Calculated properties

Within SOGGA, C substituting for B in YRh2NiB (P2/m) (1 in 6) is found to have a DOS within ~0.4 eV of EF of 0.301 states/eV per atom. Hf2TiCu4Si4 (C2/m, no. 12) was studied in DFT-r2SCAN, where its DOS within ~0.4 eV of EF equals 0.411 states/eV per atom. The (110) surface of TaRh2Ga (P4/mmm) (6.1 Å film) was studied in DFT-r2SCAN, where its DOS within ~0.2 eV of EF equals 0.607 states/eV per atom. The (1 0 0) surface plane of Nb2Au (P4/nmm, no. 129) (film 10.1 angstroms in thickness) was studied in MACE-MPA-0 (machine-learned potential), where its surface energy σ equals 1.89 J m-2. Within DFT-r2SCAN, the (10-10) surface plane of MoVC2 (P-3m1, no. 164) (film 5.0 angstroms in thickness) is found to have a computed electronic band gap of 0.00 eV. Within DFT-PBEsol, Ca2SiTe3Se (Amm2, no. 38) is found to have an average Te nearest-neighbor distance of 2.736 Å. A substitutional Cd impurity at the Zn site (Cd_Zn) in SrAu2Zn2 (I4/mmm, no. 139) (25% Cd-doped) was studied in PBEsol+SOC, where its DOS within ~0.4 eV of EF equals 0.412 states/eV per atom. Within DFT-HSE06, a neutral vacancy on the O sublattice (V_O) (3-fold site) in H8CdCuO4Cl4 (P-1, no. 2) (36 atoms per supercell) (remark: doubtful) is found to have a computed largest energy gap near the Fermi level of 2.925 eV.